At the r2SCAN-L level, Li3Ag2AuAt6 in P31m shows an effective mass of electrons of 0.16 m₀.
According to rSCAN, Rb2SeBr4 in I4/mmm has an effective mass of electrons of 0.69 m₀.
At the DFT (r2SCAN) level, Sr2HfS4 in Pbam shows an effective mass of electrons of 0.59 m₀.
According to DFT (PBEsol), PbMgSnS3 in Imm2 (remark: doubtful: the gap is so narrow that the bands may be inverted) has an effective mass of electrons of 0.23 m₀.
According to hybrid DFT (HSE06), Cu2HgSnS2Se2 in Fmm2 has an effective mass of electrons of 0.09 m₀.
At the SG4 level, gallium tantalate in Cmmm shows an effective mass of electrons of 0.60 m₀.
According to hybrid DFT (HSE06), Al2S2Te in I41md has an effective mass of electrons of 0.52 m₀.
At the DFT-LDA level, ordered Sc0.6In0.2Al0.2N in Imm2 (remark: doubtful) shows an effective mass of electrons of 0.39 m₀.